DFT results

4H-silicon carbide, manganese atom occupying a silicon lattice site (Mn_Si), 4H polytype, charge -1, spin 2, on the quasi-cubic site of Si, about Cs symmetry, nucleus: Si with 4 C at 1.87 to 1.91 Å, 3.1 Å from the atom with the most spin, mean of 3 alike | PBEsol on HSE06 geometries (remark: the isotropic part lacks core polarization) | isotropic ²⁹Si hyperfine coupling a -10.0 MHz | axial ²⁹Si hyperfine coupling b (A∥ = a + 2b) -0.67 MHz
InGaZnO₄ in the amorphous phase, O atom (bonded to 1 Ga and 3 Zn; 2.78 Å from the defect) at an O vacancy holding one H (charge -1; as H on metal; the missing O was bonded to 3 In and 1 Ga; nearest metals Ga at 1.5 Å, Zn at 1.9 Å, Ga at 2.2 Å, Zn at 3.2 Å and Ga at 3.3 Å) | DFT-r2SCAN (remark: not checked against measurements; a learned potential made the glass; metals trap two of the electrons, and in HSE06 such forms are almost never as stable as charge +1; without the cell's charged background, about 0.2 eV higher per unit of positive charge; with the core hole its sign may differ) | initial-state O 1s binding-energy shift (relative to its element's mean in the defect-free film) 0.00 eV | initial-state O 1s binding-energy shift (relative to the same atom without the defect) -0.45 eV
amorphous indium zinc oxide (In:Zn = 1:1 in atomic ratio) with interstitial hydrogen, 162-atom supercell, sample 4 | HSE06 + transition-state theory with r2SCAN prefactors (remark: a learned potential made the glass; the activation energy is too high, to judge by measurements; corrected for the glass's own relaxation) | activation energy of the defect's diffusivity (charge +1, 100 to 400 °C) 1.40 eV | log10 of the diffusivity's Arrhenius prefactor in cm²/s (charge +1, 100 to 400 °C) -1.8
interstitial Cl in amorphous In-Ga-Zn-O with an In:Ga:Zn atomic ratio of 2:1:2, relative to ½Cl₂ with EF at the conduction band minimum, for a site whose q = -1 configuration is chloride, Cl bridging Zn at 2.33 Å and In at 2.78 Å | DFT-r2SCAN (remark: a learned potential made the glass; not checked against measurements; one site in one model) | formation energy (charge -1) -1.30 eV
conversion of adsorbed ethylcyclopentadiene to surface-bound ethylcyclopentadienyl and atomic hydrogen on Ru(0001), EtCpH: 1-ethylcyclopentadiene | r2SCAN+rVV10//rev-vdW-DF2 (remark: not checked against measurements) | reaction energy (each species adsorbed separately) -0.80 eV
amorphous organosilicate dielectric (SiCOH) averaging 0.67 methyl groups per silicon atom (simulated as Si₂₇C₁₈O₄₅H₅₄), reaction Si-CH3 + HF → Si-F + CH4 of one molecule with one Si-CH3 bond, scission of one 1.84 Å bond chosen for its low-energy product, with 3 O and 1 C around the attacked silicon and 3 H and 1 Si around the leaving carbon, whose other bonds lie 107°, 112° and 113° from it | transition-state theory on r2SCAN+rVV10 (remark: not checked against measurements; the glass is a bond-switching model; no tunnelling or back reaction) | log10 of the prefactor in s⁻¹ (including the zero-point term, 900 °C) 12.8
clean (110) surface of molybdenum, C atom (bonded to H and 2 N, and to 2 Mo of the surface) of intact adsorbed 1,2,4-triazole, at a coverage of 0.89/nm² | r2SCAN ΔSCF on r2SCAN+rVV10 geometries (remark: not checked against measurements) | core-level C 1s binding-energy shift (relative to C bonded to H and 2 N in gaseous triazole, 1.32 and 1.34 Å from its heavy neighbours, after adding the adsorbate-free surface's work function) -2.32 eV | initial-state part of the C 1s shift (relative to C bonded to H and 2 N in gaseous triazole, 1.32 and 1.34 Å from its heavy neighbours, after adding the adsorbate-free surface's work function) 1.17 eV | final-state (screening) part of the C 1s shift (relative to C bonded to H and 2 N in gaseous triazole, 1.32 and 1.34 Å from its heavy neighbours, after adding the adsorbate-free surface's work function) -3.49 eV
NH₃-promoted aqueous-phase hydrolysis of the Si-O linkage in the Si(OH)₃-OSi(OH)₃ cluster representing SiO₂, with 3 extra explicit water molecules and 1 M etchant, via an associative route | ωB97M-V/SMD//B3LYP-D4 (remark: this method missed its lab check) | Gibbs energy barrier at 25 °C (largest rise from the reactants or any minimum reached first) 53.9 kJ/mol | log10 of the Eyring rate per bond in s⁻¹ (25 °C, 1 mol/L of etchant) 3.4 | log10 of the second-order Eyring rate constant per bond in L mol⁻¹ s⁻¹ (25 °C, dilute limit) 3.4
ionizing collision of an electron with a free HfI₄ molecule producing HfI₃ + I⁺ + 2e | PBE0-D3(BJ)//ωB97X-D3(BJ) (remark: not checked against measurements; includes a large, rough spin-orbit shift) | thermochemical threshold energy at 0 K 14.09 eV
hydroxyl-covered monoclinic HfO₂(1̄11) with OH densities of 2.3 nm⁻² (terminal) and 2.3 nm⁻² (bridging), surface O atom (bonded to H and Hf, and to Si of the adsorbate; 0.1 Å above the adsorbate-free surface's top heavy atom) beside reacted SiCl2 (split into ClSi (on Hf and O) and Cl (on Hf)), at a coverage of 0.76/nm² | r2SCAN+rVV10 (remark: other products may be lower) | bond length O-H 0.96 Å | bond length O-Hf 2.23 Å | bond length O-Si (to the adsorbate) 1.76 Å
CH3F adsorbed on Si-terminated C49-TiSi2(021) (axes a < c < b) | detailed balance with unit sticking on optB88-vdW//rev-vdW-DF2 (remark: the same calculation in rev-vdW-DF2 missed its lab check on binding energies) | log10 of the desorption rate constant in s⁻¹ (200 °C) 11.9 | log10 of the desorption rate constant in s⁻¹ (300 °C) 12.1 | log10 of the desorption rate constant in s⁻¹ (400 °C) 12.3
cobalt disilicide (CoSi₂) [#225], nickel atom occupying a silicon lattice site (Ni_Si) | RPBE + defect scattering theory (remark: not checked against measurements) | residual resistivity in the dilute limit 24.8 μΩ cm per at.%
gaseous BH2(OiPr), name: isopropoxyborane | ωB97M-V//ωB97X-D3(BJ) | O 2p share of the orbital emptied by vertical ionization 40 % | H 1s share of the orbital emptied by vertical ionization 37 % | B 2p share of the orbital emptied by vertical ionization 11 % | C 2p share of the orbital emptied by vertical ionization 6 % | root-mean-square radius of the orbital emptied by vertical ionization 1.7 Å
amorphous InGaZnO_x (In/Ga/Zn molar ratio 2/1/3), O atom (bonded to 1 In, 1 Ga and 1 Zn; to 2 In, 1 Ga and 1 Zn without the defect; 2.63 Å from the defect) at an O vacancy holding one H (charge -1; as H on metal; the missing O was bonded to 2 In, 1 Ga and 1 Zn; nearest metals In at 2.1 Å, Zn at 2.1 Å, Ga at 2.1 Å, In at 2.2 Å and Zn at 3.3 Å) | DFT-r2SCAN (remark: such values missed their lab check; a learned potential made the glass; metals trap two of the electrons, and in HSE06 such forms are almost never as stable as charge +1; includes a lasting rearrangement of the glass; the sign means little, as η is near 1) | quadrupole coupling C_Q of ¹⁷O 2.87 MHz | field-gradient asymmetry η 0.95
an isolated pair of neutral Cu and Lu atoms, lowest electronic state found, spin-unrestricted | scalar-relativistic MP2 (remark: unlike r2SCAN's) | net number of unpaired spins (1.6 Å apart) 0.00 | net number of unpaired spins (1.8 Å apart) 0.00
amorphous Al2O3 with 7.2 OH per nm², reaction O-H* + Mo(PhEt)2 → O-Mo(PhEt)(PhEt·H)* (Mo(PhEt)2 = bis(ethylbenzene)molybdenum) at a full inhibitor layer of ethanol (bound by EtOH + OH* → C2H5O* + H2O; 5.4 per nm²), less one molecule per cell,, 1.11 nm² cell | optB88-vdW//r2SCAN+rVV10 (remark: not checked against measurements; a spectator ligand has slipped on or left its metal; an unconfirmed saddle; crowded by its periodic images; one patch of a glass that a learned potential made; the slab has a lower form) | activation barrier (from the adsorbed state) 2.58 eV
dissociation of adsorbed SiH₂ into adsorbed SiH and H on Mo/Si-terminated tetragonal MoSi₂(110) | RPBE//rev-vdW-DF2 (remark: only an estimate, as no saddle converged; the top lies below the separated reactants or products) | activation barrier from the adsorbed reactant 0.10 eV
Si(111) surface with its remaining dangling bonds terminated by H, reaction Br* + H* → HBr(g) (recombinative desorption) at two neighbouring top atoms (Si-Br and Ge-H), slab model with a 1.15 nm² lateral cell | rev-vdW-DF2//r2SCAN+rVV10 (remark: r2SCAN+rVV10 missed its lab check on barriers; a state with two lone dangling bonds may have a lower, spin-polarized form; the saddle may be that of another motion) | activation barrier 2.38 eV | reverse barrier (from the adsorbed products) 0.05 eV | overall barrier (largest rise from any state to a later one, desorption included) 2.94 eV
amorphous Ga-Zn oxide (Ga:Zn = 5:1), 10 O atoms (those within 4 Å of the defect) at an O vacancy (charge +2; the missing O was bonded to 3 Ga and 1 Zn; nearest metals Ga at 1.9 Å, Zn at 2.4 Å, Ga at 2.4 Å, Ga at 2.5 Å and Ga at 3.2 Å) | DFT-r2SCAN (remark: not checked against measurements; a learned potential made the glass; without the cell's charged background, about 0.2 eV higher per unit of positive charge) | mean initial-state O 1s binding-energy shift (relative to the same atoms without the defect) 0.44 eV
amorphous InGaZnO_x (In/Ga/Zn molar ratio 2/1/1), O atom (bonded to 2 In and 1 Ga; 2.14 Å from the defect) at interstitial H (charge -1; as a hydroxyl; nearest metals In at 2.4 Å, In at 2.6 Å, Zn at 2.6 Å, In at 2.6 Å and In at 3.3 Å) | DFT-r2SCAN (remark: not checked against measurements; a learned potential made the glass; it may ionize in a larger cell; metals trap two of the electrons, and in HSE06 such forms are almost never as stable as charge +1; without the cell's charged background, about 0.2 eV higher per unit of positive charge; with the core hole its sign may differ) | initial-state O 1s binding-energy shift (relative to its element's mean in the defect-free film) -0.22 eV | initial-state O 1s binding-energy shift (relative to the same atom without the defect) -0.03 eV
β-Si3N4(0001) with 6.0 NH2 and 6.0 NH per nm², band of the wag of NH2 bonded to N (mixed with the N-N stretch of NH2 bonded to N; one mode per cell) at the reacting site after the step N-MoF5* + N2H4 → N-MoF4(NHNH2)* + HF (earlier: MoF6 binds at N-H and loses F as HF; one surface proton had also moved), 1.5 nm² cell | DFT-PBEsol (remark: not checked against measurements; the product may have lower forms; rough, from few k-points) | infrared intensity (per cell, summed over both in-plane directions) 8.1 km/mol
diamond (carbon), substitutional arsenic impurity (As_C), lowest-energy structure taken separately for each charge | DFT-r2SCAN | relaxation volume (charge +1, Fermi level at the valence band top) 11.1 Å³ | relaxation volume (charge +1, Fermi level at the conduction band bottom) 12.0 Å³ | slope of the formation energy with tensile biaxial strain in the (001) plane (charge +1, Fermi level at the valence band top) -559 meV/% | slope of the formation energy with tensile strain under uniaxial stress along [110] (charge +1, Fermi level at the valence band top) -276 meV/%
Cu2O(100) with 5.6 bridging OH per nm² (a model of copper's native oxide), carrying the product of O-H* + Ru(PhEt)(Et-chd) → O-Ru(PhEt)(Et-chd·H)*, H2 adsorbed, 1.43 nm² cell | transition-state theory on HSE06-D3(BJ)//r2SCAN+rVV10 (remark: not checked against measurements) | Arrhenius activation energy of molecular desorption (250 °C) 0.04 eV | log10 of the rate constant of molecular desorption in s⁻¹ (150 °C) 11.9 | log10 of the rate constant of molecular desorption in s⁻¹ (250 °C) 12.0 | log10 of the rate constant of molecular desorption in s⁻¹ (350 °C) 12.1 | log10 of the rate constant of molecular desorption in s⁻¹ (450 °C) 12.1
Ru_2 cluster on 1L-WSe₂ | r2SCAN+rVV10 (remark: this method missed its lab check; reactions weren't searched for, so a lower one may exist) | energy of a form that breaks surface bonds, relative to the lowest intact form -2.37 eV
fourth transition state in the aqueous cleavage of the Si-O bond of SiF3-OB(OH)3⁻ (a cluster model of borosilicate glass) by acid hydrolysis with H3O⁺, 3 further explicit waters, etchant at 1 mol/L, associative path; at this point: Si-O breaks | ωB97M-V/SMD//B3LYP-D4 | Si-O Wiberg bond order (bond to the leaving group) 0.24 | intrinsic atomic orbital charge on the central Si 2.05 e | intrinsic atomic orbital charge on the leaving O -0.72 e
bare copper(111), reaction [C5H7O2]* + HfCpCl3 → Cl* + [C5H7O2]Hf(C5H5)Cl2* (HfCpCl3 = trichloro(cyclopentadienyl)hafnium) at a full inhibitor layer of acetylacetone (enol) (bound by Hacac → C5H7O2* + ½ H2; 2.7 per nm²), 1.48 nm² of surface per supercell | rev-vdW-DF2//r2SCAN+rVV10 (remark: not checked against measurements; from a constrained structure, not a true saddle; the top may be a constrained point on the way into the layer) | transition-state energy (relative to the separated reactants) 0.13 eV
deposition of NbSi₂(s) from NbI₅(g) and 13/2 SiH₂I₂(g), releasing 9/2 SiI₄(g) and 13/2 H₂(g) | ωB97M(2) with measured sublimation enthalpies and rev-vdW-DF2's formation energy of the solid (remark: the same calculation in ωB97M-V missed its lab check) | reaction enthalpy at 298 K -2.56 eV
gallium(III) nitride (GaN), fluorine atom occupying a nitrogen lattice site (F_N), M_tot = 0 μ_B at q = +2, M_tot = 1 μ_B at q = +1 | DFT-r2SCAN (remark: one charge is never the lowest (negative U); from an extrapolated curve; such values missed their lab check) | relaxation energy (charge +1, from the geometry of charge +2) 0.89 eV
Pt_4 on Si(111) terminated with 1 ML CH₃, counted as one CH₃ per top Si atom, lowest-energy isomer identified, without surface reaction | r2SCAN+rVV10 (remark: this method missed its lab check; includes a reaction with the surface; rests on an intact structure that is metastable against reacting with the surface) | binding energy per atom against isolated adatoms (positive if bound) -0.86 eV
bare W(100), one impact of a neutral 25 eV He atom, incident along the normal, on a line that passes 1.18 Å from W at the top and 1.37 Å from W 1.5 Å below the top, slab at 0 K, depths below the host's highest atom, negative above it | r2SCAN molecular dynamics (remark: one trajectory, not a mean) | kinetic energy of the projectile (at 0.4 fs) 24.97 eV | kinetic energy of the projectile (at 2.2 fs) 24.88 eV | kinetic energy of the projectile (at 4.1 fs) 24.67 eV | kinetic energy of the projectile (at 6 fs) 23.99 eV | kinetic energy of the projectile (at 8 fs) 20.53 eV | kinetic energy of the projectile (at 10.1 fs) 18.68 eV
La-substituted wurtzite AlN (16.7% of all cation sites) with substitution limited to every second c-plane cation layer, σ = 0, Al₄₀La₈N₄₈ supercell, monodomain | r2SCAN+rVV10 (remark: this method missed its lab check) | piezoelectric constant d33 5.0 pm/V | piezoelectric constant d31 -2.5 pm/V | piezoelectric constant d15 -9.1 pm/V | piezoelectric constant d33,f of a clamped film (along c) 3.48 pm/V
amorphous ternary oxide containing indium and gallium in a mole ratio of 3 to 1, Ga atom (neighbours O at 1.86, 1.92, 1.94, 1.98 and 2.04 Å; nearest metal In at 3.07 Å; 2.44 Å from the defect) at interstitial H (charge +1; as a hydroxyl; nearest metals Ga at 2.4 Å, In at 2.5 Å, Ga at 2.5 Å, In at 2.5 Å and In at 2.6 Å) | r2SCAN ΔSCF (remark: not checked against measurements; a learned potential made the glass; the structure isn't a minimum in HSE06; without the cell's charged background, about 0.2 eV higher per unit of positive charge) | core-level Ga 2p binding-energy shift (relative to its element's mean in the defect-free film) 0.40 eV